Formula  Symmetry  Case  Theory  Remark  Result
isolated W adatom on Mo(110) with 25% Al in the top layer  -  -  r²SCAN+rVV10  the added element's arrangement is assumed  shortest distance to an Mo atom at the most stable adsorption site 2.40 Å; elevation above the unadsorbed surface's outermost atom at the energetically lowest site 1.61 Å; Bader charge at the lowest-energy site -0.39 e; adatom spin moment magnitude (Hirshfeld) at the preferred adsorption site 0.00 μB
H-atom loss from the weakly bound gas-phase complex CHFCl$_2$⁻ to give CFCl$_2$⁻  -  -  ωB97M-V//ωB97X-D3(BJ)  not checked against measurements  dissociation energy at 0 K 2.76 eV
V_N near the SiO$_2$/Si$_3$N$_4$ interface  -  layer: amorphous Si$_3$N$_4$, distance from interface 1: 5.8 Å, bonded atoms: 3 Si  DFT-HSE06  one site in one model  net spin magnetic moment in charge state -2 1 μB; minimum Si–Si distance across the vacancy (q = -2) 2.38 Å; highest Hirshfeld atomic spin density, on Si, q = -2 0.59 μB
columbium carbide  Fm$\bar{3}$m  H at a vacancy trap on the C sublattice, H at a site neighboring 6 Nb  DFT-r2SCAN  -  Bader charge on H -0.68 e; volume of the H atom's Bader basin 6.7 Å^3
interstitial F at the Σ7 (321)[-111] symmetric tilt grain boundary in CsCl-type RuAl  -  with 3.0 solute atoms per square nanometre  LAK + Landauer transport  the same calculation in r2SCAN missed its lab check on pure metals' clean boundaries; may not be converged  added area-specific resistance vs. the undoped boundary 0.16 fΩ m²; specific resistance 1.33 fΩ m²; average probability of electron reflection 64.5 %; Landauer G/A 0.4835 ×10¹⁵ S/m²
hafnium(III) nitride  Fm$\bar{3}$m  Al replacing Hf, element-rich limits at μ$_i$ = μ$_i$(pure element) or where a vacancy formation energy reaches zero, other compounds neglected  DFT-r2SCAN  not checked against measurements  solution energy of Al under Hf-rich conditions, relative to bulk Al 1.67 eV; solution energy of Al under N-rich conditions, relative to bulk Al 0.79 eV
gaseous SO2Br2  -  name: dibromodioxosulfur  binary-encounter-Bethe (BEB) theory on Hartree-Fock orbitals with an ωB97M-V threshold  not checked against measurements  Maxwellian-averaged ionization rate coefficient at an electron temperature of 2 eV 1.5e-16 m³/s; Maxwellian-averaged ionization rate coefficient at an electron temperature of 3 eV 1.6e-15 m³/s; Maxwellian-averaged ionization rate coefficient at an electron temperature of 5 eV 1.2e-14 m³/s; Maxwellian-averaged ionization rate coefficient at an electron temperature of 10 eV 7.2e-14 m³/s
clean W(110)  -  reaction Hf(NMe2)4 → C8H23HfN4* + H* (by C-H scission; Hf(NMe2)4 = tetrakis(dimethylamido)hafnium) at a full inhibitor layer of trichloro(propyl)silane (bound by Si(nPr)Cl3 → SiC3H7* + 3 Cl*; 1.3 per nm²), less one molecule per cell,, 1.48 nm² slab cell, gas phase at 10 Pa  transition-state theory on r²SCAN+rVV10  not checked against measurements; the inhibitors move aside, over an unknown barrier; with estimated vibrations  Arrhenius activation energy referenced to the adsorbed state at 250 °C 0.39 eV; log10 of the frequency factor for reaction of the adsorbed molecule in s⁻¹ at 250 °C 13.1; log10 k$_{fwd}$ (k$_{fwd}$ in s⁻¹, adsorbed reactant) at 250 °C 9.3; log10 of the backward rate constant (s⁻¹) at 250 °C 2.6; log10 of the reaction probability at 250 °C 0.0